{"formula": "diffusion of the interstitial O along the coincidence interface of Al3Sc(111) with Ti-terminated TiN(111)", "case": "matched at 1:4 surface cells, rotated by 0°, TiN strained by -3.4% and -3.4%", "xc": "RPBE", "remark": "the same calculation in r2SCAN missed its lab check; an idealized interface", "diffusion barrier along [10-1] [eV]": 0.68, "diffusion barrier along [-12-1] [eV]": 0.68, "excess migration barrier over bulk for the easiest direction [eV]": 0.16, "migration barrier in the easiest direction minus the bulk's, plus the segregation energy [eV]": -0.22}
{"formula": "monoclinic HfO₂", "case": "Si–N defect pair (Si_Hf–N_O), lowest formation energy configuration for each q", "xc": "HSE06", "remark": "the supercell may bias an open shell's anisotropy; not checked against measurements", "ΔEf (q = +2, EF = E_VBM) at a hydrostatic volume change ΔV/V0 = +1.5% [meV]": -76, "strain-induced shift in formation energy under -2% in-plane biaxial strain on (001), q = +2, EF = E_VBM [meV]": -262, "formation energy change ΔE_form at the VBM for defect charge +2 (uniaxial stress ∥ [100], -1% strain) [meV]": -68}
{"formula": "β-Si₃N₄", "sg": "P6₃/m, #176", "case": "H–Ge defect pair (Hᵢ–Ge_Si), charge 0, spin 1/2, about Cs symmetry, nucleus: Si with 4 N at 1.71 to 1.74 Å, 2.91 Å from the atom with the most spin, mean of 2 alike", "xc": "DD-PBE0 on HSE06 geometries", "remark": "this charge is never the stable one", "∫(ρ↑ − ρ↓) dV over the atom's Voronoi cell [electrons]": 0.001}
{"formula": "H-terminated Si(110) except at the reaction site", "case": "reaction Ge2H6(g) → Ge2H5* + H* (dissociative adsorption) at two bonded surface atoms (bare Si and bare Si), 1.25 nm² surface cell", "xc": "transition-state theory on rev-vdW-DF2//r2SCAN+rVV10", "remark": "r2SCAN+rVV10 missed its lab check on barriers", "log10 of the gas-surface reaction rate in s⁻¹ per free site at a reactant gas pressure of 1 Torr and 400 °C": 3.1, "log10 of the gas-surface reaction rate in s⁻¹ per free site at a reactant gas pressure of 1 Torr and 600 °C": 2.8, "log10 of the gas-surface reaction rate in s⁻¹ per free site at a reactant gas pressure of 1 Torr and 800 °C": 2.7, "log10 of the gas-surface reaction rate in s⁻¹ per free site at a reactant gas pressure of 1 Torr and 1000 °C": 2.7, "log₁₀ of the first-order rate constant for reaction from the adsorbed state, in s⁻¹, at 400 °C": 10.9, "log₁₀ of the first-order rate constant for reaction from the adsorbed state, in s⁻¹, at 600 °C": 11.4}
{"formula": "alpha-quartz SiO₂", "case": "Al on the Si site (Al_Si), M_tot = 1 μ_B at q = 0, M_tot = 0 μ_B at q = -1", "xc": "DD-r2SCAN", "remark": "such values missed their lab check", "E(q = 0, Req of q = -1) − E(q = 0, Req of q = 0) [eV]": 1.48, "Huang–Rhys factor on the q = 0 potential energy surface, starting from the q = -1 structure": 29, "effective mode energy in charge state 0, one-dimensional 0/-1 configuration coordinate [meV]": 44, "E(q = -1, Req of q = 0) − E(q = -1, Req of q = -1) [eV]": 1.82, "Huang–Rhys factor on the q = -1 potential energy surface, starting from the q = 0 structure": 30, "effective mode energy in charge state -1, one-dimensional 0/-1 configuration coordinate [meV]": 55}
{"formula": "dissociation of GaCl(OH) into Ga(OH) and Cl in the gas phase", "xc": "CCSD(T)//ωB97X-D3(BJ)", "remark": "not checked against measurements", "BDE(0 K) [eV]": 2.07}
{"formula": "Ca1 Si1", "sg": "Cmcm, #63", "case": "Si self-interstitial (Siᵢ), lowest-energy non-dumbbell interstitial found, in an open site", "xc": "r²SCAN", "relaxation volume V_rel calculated with a supercell of 96 lattice sites [Å³]": 29.0}
{"formula": "4H-SiC", "sg": "P6₃mc, #186", "case": "Ni on the Si site (Ni_Si), 4H polytype, charge 0, spin 1, on the hexagonal site of Si, about Cs symmetry, nucleus: Si with 4 C at 1.87 to 1.89 Å, 3.11 Å from the atom with the most spin, mean of 2 alike", "xc": "PBEsol on HSE06 geometries", "remark": "the isotropic part lacks core polarization", "isotropic part of the ²⁹Si hyperfine tensor [MHz]": -7.95, "²⁹Si dipolar hyperfine coupling T (A∥ = a_iso + 2T) [MHz]": -0.84}